DFT results

According to B2GP-PLYP-D3(BJ)//ωB97X-D3(BJ), the gas-phase dissociative ionization e⁻ + InFI → InF + I⁺ + 2 e⁻ (remark: not checked against measurements) has a minimum energy thermochemically required for the reaction at 0 K of 11.01 eV.